Calculated properties

compound	case	method	remark	result
bare Mo(110)	C atom (in C5H13O2Si; bonded to 2 H, C and Si) of reacted Si(nPr)(OMe)3 (split into C5H13O2Si (on Mo) and CH3O (on Mo)), coverage 0.65 per nm²	r2SCAN+rVV10	other products may be lower	length of the shortest carbon–hydrogen bond 1.10 Å; max. C-H bond distance 1.14 Å; C-C bond distance 1.53 Å; bond distance R(C–Si) 1.91 Å; vertical distance above the highest heavy atom of the adsorbate-free surface 2.7 Å
α-cristobalite SiO₂(101) surface with 4.9 single silanol groups per nm²	C atom (in C7H12HfNS; bonded to 3 H and N; one of 2 alike) of the adsorbed product of the step O-Hf(C5H5)(NMe2)2* + H2S → O-Hf(C5H5)(NMe2)(SH)* + HNMe2 (earlier: HfCp(NMe2)3 binds at O-H and loses NMe2 as HNMe2), surface coverage 0.61 nm⁻²	r2SCAN+rVV10	the product may have lower forms	length of the shortest carbon–hydrogen bond 1.09 Å; max. C-H bond distance 1.10 Å; bond distance R(C–N) 1.45 Å; vertical distance above the highest heavy atom of the adsorbate-free surface 2.9 Å
(2×2)-O_hcp/Ru(0001) at θ_O = 0.25	C atom (bonded to 3 H and C; one of 3 alike) of intact adsorbed GaEt3, surface coverage 0.99 nm⁻²	r2SCAN+rVV10	at best metastable, as a reacted form is lower	length of the shortest carbon–hydrogen bond 1.09 Å; max. C-H bond distance 1.13 Å; C-C bond distance 1.52 Å; vertical distance above the highest heavy atom of the adsorbate-free surface 1.8 Å
OH-terminated amorphous Al₂O₃ (7.2 OH nm⁻²)	C atom (bonded to 3 H and C; C-C 1.48 Å) of intact adsorbed acetone, surface coverage 0.90 nm⁻²	r2SCAN+rVV10	one small patch, and a learned potential made the glass; the surface is metastable, as it has a lower form	length of the shortest carbon–hydrogen bond 1.09 Å; max. C-H bond distance 1.11 Å; vertical distance above the highest heavy atom of the adsorbate-free surface 1.2 Å
clean monoclinic HfO₂(1̄11) slab	C atom (bonded to 3 H and C; 2.2 Å above the adsorbate-free surface's top heavy atom; one of 2 alike) of intact adsorbed GaEt3, surface coverage 0.76 nm⁻²	r2SCAN+rVV10	-	length of the shortest carbon–hydrogen bond 1.09 Å; max. C-H bond distance 1.10 Å; C-C bond distance 1.53 Å
bare Ir(111)	C atom (bonded to 3 H and C; C-C 1.52 Å; 3.0 Å above the adsorbate-free surface's top heavy atom) of intact adsorbed AlEt3, coverage 0.98 per nm²	r2SCAN+rVV10	partly dissociated, with a bond stretched by over 18%	length of the shortest carbon–hydrogen bond 1.09 Å; max. C-H bond distance 1.10 Å